clean Mo(110) surface, reaction [C8H17O3P]H* + MoCl5 → [C8H17O3P]MoCl4* + HCl at a full inhibitor layer of octylphosphonic acid (bound by OctPO3H2 → PC8H18O3* + ½ H2; 5.9 per nm²), simulation cell cross-section 1.54 nm² / r2SCAN+rVV10 (remark: not checked against measurements; from a constrained structure, not a true saddle; the adsorbed precursor is ionized, so this holds only at about one per cell) / activation barrier (from the adsorbed state) 7.77 eV